Simulation summary

1. amorphous InGaZnO4 of low density (5.53 g/cm³), Ga atom (neighbours O at 1.83, 1.83, 1.85 and 1.88 Å; nearest metal Zn at 3.06 Å; 3.59 Å from the defect) at interstitial H (charge 0; as H on metal; nearest metals Zn at 1.7 Å, Zn at 1.8 Å, Ga at 3.1 Å, Zn at 3.4 Å and Ga at 3.6 Å): LAK on r²SCAN geometries (remark: a learned potential made the glass; the structure isn't a minimum in HSE06; this form is never the stable one in HSE06) net s spin on the atom (in its PAW sphere) -0.003 electrons, net p spin on the atom (in its PAW sphere) -0.005 electrons, net d spin on the atom (in its PAW sphere) 0.002 electrons